Simulation summary

1. Al$_{4}$GaInN$_{3}$P$_{3}$ in No. 8, +3% uniaxial strain along [100]: GGA-PBEsol (remark: without LO-TO splitting) highest-frequency Γ mode without LO–TO splitting 682 cm⁻¹
2. Nb2Pd in I4/mcm, -1.6% biaxial strain in the (001) plane: GGA-PBEsol volume 16.7 Å3/atom
3. AgGa$_{3}$P$_{2}$Se$_{2}$ in No. 115: r2SCAN+D3(BJ) electron effective mass m* 0.11 m_e
4. AlAs$_{4}$GaInV in No. 6: MACE-MPA-0 (machine-learned potential) volume 24.8 Å3/atom
5. lanthanum indium oxide in No. 194, +2.4% biaxial strain in the (0001) plane: HSE a-axis length 3.915 Å, unit cell dimension c 12.00 Å, density 6.293 g cm⁻³, mean nearest-neighbour distance 2.172 Å, shortest center-to-vertex distance in the In coordination polyhedron 2.050 Å, maximum distance from In to its first-shell neighbors 2.260 Å
6. cubic strontium ferrate(IV): r²SCAN density of states within about 0.2 eV of the Fermi energy 0.167 states/eV per atom, spin polarization near E$_{F}$ 13.05 %, maximum site-projected spin moment 3.279 Bohr magnetons [experiment: ordered moment 2.7 μB (cubic perovskite, for Fe, 77 K, stoichiometric, helical order)]
7. As$_{2}$B$_{3}$InSb$_{2}$ in No. 38, -4.5% biaxial strain in the (001) plane: GGA-PBEsol volume 18.0 Å3/atom
8. NaRhS2 in R-3m: GGA-PBEsol elastic stiffness coefficient c$_{13}$ 44.53 GPa, elastic stiffness coefficient c$_{33}$ 79.09 GPa, elastic stiffness coefficient c$_{44}$ 29.14 GPa, VRH Poisson's ratio 0.286, longitudinal sound speed in the polycrystalline material 5.151 km/s, transverse elastic wave velocity in the polycrystal 2.821 km/s
9. InIr$_{7}$ in No. 225: GGA-PBEsol (remark: without LO-TO splitting) highest-frequency Γ mode without LO–TO splitting 233 cm⁻¹
10. InRb$_{2}$SbTe$_{4}$ in No. 10: GGA-PBEsol arithmetic mean of the Voigt and Reuss shear moduli 14.07 GPa, Young's modulus (Voigt–Reuss–Hill average) 36.27 GPa, VRH Poisson's ratio 0.289, longitudinal sound speed in the polycrystalline material 2.976 km/s, transverse elastic wave velocity in the polycrystal 1.620 km/s
11. Sc3AuGa3Si2 in P-62m: r²SCAN density of states within about 0.2 eV of the Fermi energy 0.515 states/eV per atom
12. MgZr3 in P63/mmc: HSE (remark: doubtful: the average over energy may be far from the value at the Fermi level itself, and can even change the other way) density of states within about 0.2 eV of the Fermi energy 1.116 states/eV per atom